Simulation summary

| crystal | symmetry | method | density [g/cm^3] | formation energy ΔEcp relative to the most competing phases [meV per atom] | energy of cohesion [eV/atom] |
|---|---|---|---|---|---|
| Ti3Sn7O20 | Amm2 | r2SCAN meta-GGA | 6.17 | 21 | 5.41 |